SiTe2 (I-42d), (110) surface, 11.1 Å film | GGA-PBEsol | electron affinity: 4.50 eV
ScTaFe2 (Fm-3m, #225), Al dopant on a Fe site (AlFe), 1 out of 16 | GGA-PBEsol (remark: doubtful) | spin polarisation near the Fermi level: 1.69 %
KNaGeF6 (F-43m, #216), (110) face, slab thickness = 11.7 Å | PET-MAD-S 1.6 (machine-learned potential) | surface energy: 0.40 J/m2
Ti2Pt2GeSi (R3m, #160), neutral Ti antisite on the Pt site (TiPt) (next to 1 Ge, 3 Si and 4 Ti), 24-atom supercell, elemental reference states | MACE-MPA-0+D3(BJ) (machine-learned potential) | formation energy: 3.56 eV
CdI2-type nickel(IV) oxide, atomically thin sheet, 1L nanosheet | HSEsol | ionization potential: 9.79 eV
SnSi2O6 (C2/c, #15) | WC (remark: doubtful: it includes the strain energy of another functional's geometry) | formation energy: -2.38 eV/atom
Sn2SiGeO8 (Immm, #71) | r²SCAN | formation energy: -2.01 eV/atom
Ga2SeS (P63mc, #186), atomically thin sheet, N = 3 layers | r2SCAN+D3(BJ) | mean distance to the nearest neighbour: 2.393 Å | height between the outermost atoms: 20.46 Å | mean spacing of the layers: 7.900 Å